Calculated properties

bixbyite In2O3 (Ia-3), As on O's site, charge +2, spin 1/2, about C1 symmetry, nucleus: In with 5 O at 2.08 to 2.22 Å and 1 As at 2.70 Å, 2.7 Å from the atom with the most spin / DD-PBE0 on HSE06 geometries (remark: this charge is never the stable one) / quadrupole coupling eQVzz/h of ¹¹⁵In 142 MHz / net spin on the atom (in its Voronoi cell) 0.031 electrons